DFT results

* Ca3SiO in Imma, no. 74, Ti(Ca) (11-fold site), x_Ti = 8.33%: PBEsol (remark: doubtful: the moment doesn't fit the electron count, so bands are partly filled on this k-mesh) total magnetic moment per cell 1.667 μ_B, largest atomic spin magnetic moment 0.814 μ_B
* MgNi4O8 in R-3m, Se substituting for O (3-fold site), 1 in 16: SCAN (remark: not the ground state) total magnetic moment per cell 4 μ_B, largest atomic spin magnetic moment 1.680 μ_B
* Zn2CdO3 in Cc, no. 9, V(Cd) (q = 0), simulation box of 36 atoms: r2SCAN total magnetic moment per cell 1.993 μ_B, largest atomic spin magnetic moment 0.273 μ_B
* MnCa2SbO6 in P2_1/m, no. 11, Fe(Mn), 1 out of 4: r2SCAN+rVV10 (remark: not the ground state) total magnetic moment per cell 17 μ_B, largest atomic spin magnetic moment 4.011 μ_B